Calculated properties

[r2SCAN+rVV10] wz-GaN:Mg,Zr with 16.7% Mg and 16.7% Zr as percentages of all cation sites, (0001) film at 0% biaxial strain, one quasi-random Ga32Mg8Zr8N48 cell: mean Born effective charge of Ga (perpendicular to c) = 2.70 e, mean Born effective charge of Ga (along c) = 2.80 e, mean Born effective charge of Mg (perpendicular to c) = 1.88 e, mean Born effective charge of Mg (along c) = 2.04 e, mean Born effective charge of Zr (perpendicular to c) = 3.85 e, mean Born effective charge of Zr (along c) = 4.26 e
[rev-vdW-DF2//r2SCAN+rVV10] α-cristobalite SiO₂(101) with single silanols (one OH per surface Si) at 4.9 per nm², reaction O-TaCl4* + H2O → O-TaCl3(OH)* + HCl (co-reactant's ligand exchange; following O-H* + TaCl5 → O-TaCl4* + HCl; the grafted Ta is bonded to one O and one OH of the surface), 1.63 nm² cell (remark: r2SCAN+rVV10 missed its lab check on barriers; a lower path may exist): activation barrier (from the adsorbed state) = 0.91 eV, transition-state energy (relative to the separated reactants) = -0.22 eV, reverse barrier (from the adsorbed products) = 0.17 eV, overall barrier (largest rise from any state to a later one, desorption included) = 1.14 eV
[PBEsol] Si-substituted Pca2₁ Hf₀.₅Zr₀.₅O₂, 6.25% of cation sites, stress-free, one quasi-random Hf15Zr15Si2O64 cell, uniform polarization reversal through the tetragonal structure (remark: not checked against measurements; the tetragonal structure is distorted): switching barrier = 19.9 meV per formula unit, energy of the reversed state relative to the start, with the dopants left in place = 3.6 meV per formula unit, spontaneous polarization (half the charge switched along c) = 43.1 μC/cm²
[r²SCAN] Cu at the (112̄3)[11̄00] symmetric tilt grain boundary of hcp Ru, substituting for Ru 3.1 Å from the boundary plane, one solute atom per 0.83 nm² (remark: this method missed its lab check): segregation energy from a substitutional site in bulk Ru (negative if bound) = -0.29 eV